Calculated properties

formula; system; theory; remark; isotropic HFCC (1H) of the atom with the largest spin population, charge state +2 [MHz]
an N vacancy with added 2 F near the interface of Al2O3 on Al0.25Ga0.75N(0001); 1.5 Å into the Al0.25Ga0.75N from interface 1, the Ga face, (0001), of Al0.25Ga0.75N against Al2O3; hybrid DFT (HSE06); "one site in one model; the defect moves or rebonds away from this site; this method missed its lab check"; 1263.1